Calculated properties

At the r²SCAN level, the neutral point defect Hᵢ in zinc-blende AlN (54-site supercell) shows a maximum host-atom displacement of 0.144 Å.

At the GGA-PBE level, the neutral point defect Hᵢ in CuAu₂ (No. 164) (27-site supercell) shows a maximum host-atom displacement of 0.097 Å.

According to GGA-PBE, the neutral point defect Mnᵢ in MnS (No. 36) (32-site supercell) has a maximum host-atom displacement of 0.121 Å.

According to GGA-PBE, the neutral point defect Hᵢ in Ta₃Sb (No. 223) (32-site supercell) has a maximum host-atom displacement of 0.061 Å.